Simulation summary

According to HSE06@PBE, triclinic ordered Hf₀.₂₅Zr₀.₇₅O₂ (P1) (under biaxial strain of +1.5% in the (001) plane) has a calculated Eg^dir of 6.021 eV.
According to DFT-LDA, monoclinic CoCrRhSe₄ (Cm) (spin spiral with a rotation angle of 120°) has a net magnetization of 0.00 μ_B/atom.